Calculations on the (100) face of ordered Al0.5Ga0.5N (space group No. 115) (7.9 Å thick film) with PBEsol yield a specific surface energy of 2.2 J m-2.
Calculations on the (100) face of strontium nickel tungstate (space group No. 87) (8.4 Å thick film) with CHGNet 0.3.0+D3(BJ) (machine-learned potential) (remark: not the ground state) yield a specific surface energy of 1.4 J m-2.
With LDA, we obtain for the (001) face of calcium acetylide (space group No. 63) (7.1 Å thick film) a specific surface energy of 1.8 J m-2.
With PBEsol, we obtain for the (001) surface of rock-salt AgCl (space group Fm-3m) (8.4 Å film) (remark: doubtful: it includes the strain energy of another functional's geometry) a specific surface energy of 0.2 J m-2.
With PBEsol, we obtain for the (11-20) face of In2AlAs3 (space group No. 156) (8.4 Å thick film) a specific surface energy of 0.6 J m-2.
With PET-OMat-S (machine-learned potential), we obtain for the (11-20) face of CuPt-ordered In0.5Ga0.5P (space group No. 160) (8.0 Å thick film) a specific surface energy of 0.6 J m-2.
With PBE+U, we obtain for the (001) face of ordered Zr0.5Ti0.5O2 (space group No. 13) (5.1 Å thick film) a specific surface energy of 1.1 J m-2.
With PBEsol, we obtain for the (10-10) face of 6H-zinc(II) sulfide (7.5 Å thick film) (remark: doubtful: it includes the strain energy of another functional's geometry) a specific surface energy of 0.9 J m-2.
With BLYP, we obtain for the (001) surface of rock-salt CaSe (space group Fm-3m) (8.9 Å film) (remark: doubtful: it includes the strain energy of another functional's geometry) a specific surface energy of 0.3 J m-2.
With PBE, we obtain for the (010) surface of HfTaSi (space group Amm2) (3.5 Å film) a specific surface energy of 2.0 J m-2.
Calculations on the (001) surface of B20 RuGe (space group P213) (9.7 Å film) with LDA (remark: doubtful: it includes the strain energy of another functional's geometry) yield a specific surface energy of 2.0 J m-2.
Calculations on the (010) face of TiNbSi2 (space group No. 71) (8.9 Å thick film) with rev-vdW-DF2 (remark: doubtful: it includes the strain energy of another functional's geometry) yield a specific surface energy of 1.5 J m-2.
With MACE-MPA-0 (machine-learned potential), we obtain for the (11-20) face of ordered InP0.5Sb0.5 (space group No. 156) (4.3 Å thick film) a specific surface energy of 0.3 J m-2.
Calculations on the (10-10) face of wurtzite aluminium nitride (space group No. 186) (16.2 Å thick film) with RPBE (remark: doubtful: it includes the strain energy of another functional's geometry) yield a specific surface energy of 2.0 J m-2.
Calculations on the (110) surface of NbC (space group F-43m) (3.4 Å film) with PBE yield a specific surface energy of 2.1 J m-2. When NbC (Fm-3m) is measured, the mean surface energy is 2.35 J/m².
Calculations on the (001) surface of Mg4Sb2O (space group I4/mmm) (14.4 Å film) with PBEsol yield a specific surface energy of 0.5 J m-2.
With PBEsol, we obtain for the (11-20) face of Ge5Si2C (space group No. 156) (9.4 Å thick film) (remark: doubtful: the cells may differ in a second way, such as a distortion that only some of them made, so their differences needn't come from the stated change) a specific surface energy of 0.4 J m-2.
Calculations on the (10-11) face of AuInSn (space group No. 166) (8.0 Å thick film) with PBEsol yield a specific surface energy of 0.7 J m-2.
Calculations on the (11-20) face of IrCo (space group No. 166) (4.0 Å thick film) with PBE (remark: not the ground state) yield a specific surface energy of 2.6 J m-2.
With revPBE, we obtain for the (010) face of InGa2P3 (space group No. 44) (5.9 Å thick film) (remark: doubtful: it includes the strain energy of another functional's geometry) a specific surface energy of 0.6 J m-2.
With PET-OMat-S (machine-learned potential), we obtain for the (100) face of ordered Ga0.5Al0.5P (space group No. 115) (5.8 Å thick film) a specific surface energy of 0.9 J m-2.
Calculations on the (100) surface of HfCoNiSi2 (space group I-4m2) (5.6 Å film) with PET-OMat-S (machine-learned potential) yield a specific surface energy of 2.2 J m-2.
Calculations on the (100) face of orthorhombic PdSn (12.3 Å thick film) with rev-vdW-DF2 yield a specific surface energy of 1.3 J m-2.
With PET-MAD-S 1.6+D3(BJ) (machine-learned potential), we obtain for the (10-10) face of hexagonal lithium iodide (15.8 Å thick film) a specific surface energy of 0.2 J m-2.